{"formula": "Ba2PtH6", "sg": "Cmce", "case": "(110) surface, 8.2 Å film", "xc": "DFT (PBE)", "valence band maximum below the vacuum level [eV]": 3.7}
{"formula": "ZnSiPAs (11-20)", "sg": "R3m", "case": "5.7 Å film", "xc": "WC", "density of states N(E) averaged over approximately E_F ± 0.2 eV [states/eV per atom]": 0.324}
{"formula": "corundum-type rhodium(III) oxide (0001)", "case": "4.6 Å film", "xc": "r2SCAN meta-GGA", "valence band maximum below the vacuum level [eV]": 5.0}
{"formula": "GaAl2N3", "sg": "Cm", "case": "neutral Al vacancy defect (site 4 of 4), 36-atom cell, from the pure elements", "xc": "DFT (PBE)", "remark": "doubtful: it includes the strain energy of another functional's geometry", "formation energy E_f [eV]": 9.3}
{"formula": "In2SeS", "case": "P dopant on a Se site in a sheet, 1 in 9", "xc": "HSE06@PBE", "remark": "doubtful", "valence band maximum below the vacuum level [eV]": 6.4}
{"formula": "Ni3Al4 (110)", "sg": "C2/m", "case": "10.9 Å film", "xc": "AM05", "work function [eV]": 4.2}
{"formula": "Mg2CdZnO4", "sg": "Pmm2", "case": "Bi dopant on a Zn site, 1 in 4", "xc": "PET-OMat-S+D3(BJ) (machine-learned potential)", "substitution energy E_sub [eV]": 2.2}
{"formula": "Sr2CaF6 (11-20)", "sg": "P-3m1", "case": "3.9 Å film", "xc": "DFT (PBEsol)", "electron affinity χ [eV]": 0.9}
{"formula": "β-gallium(II) sulfide", "sg": "P6_3/mmc", "case": "two-dimensional (2D) nanosheet, 1 layer", "xc": "optB86b-vdW", "valence band maximum below the vacuum level [eV]": 6.4, "experimental value": "GaS (P63/mmc): ionisation energy 6.5 eV"}
{"formula": "magnesium chromite", "sg": "I4_1/amd", "case": "neutral Mg vacancy defect, 28-atom cell", "xc": "PBE+U", "total spin moment m_s of the cell [μB]": 0.002, "largest on-site spin moment [μB]": 2.951}
{"formula": "LaScAl2O6", "sg": "Imm2", "xc": "r2SCAN meta-GGA", "atomic volume [Å³ per atom]": 10}
{"formula": "Pb8Se3STe4", "sg": "I4/mmm", "xc": "DFT (PBEsol)", "Debye temperature from elastic constants [K]": 193.9}